Calculated properties

* clean β-Si3N4(0001) surface, N atom (bonded to H and 2 C, and to Si of the surface; donating an H bond to N) of intact adsorbed HNMe2, surface concentration Γ = 0.67 nm⁻²: r2SCAN+rVV10 (remark: the surface is metastable, as it has a lower form) N-H bond distance 1.05 Å, N-C bond distance 1.49 Å, distance from adsorbate N to the bonded surface Si atom 1.88 Å, H···N distance of the donated hydrogen bond 1.75 Å, height relative to the topmost heavy atom of the surface before adsorption 1.3 Å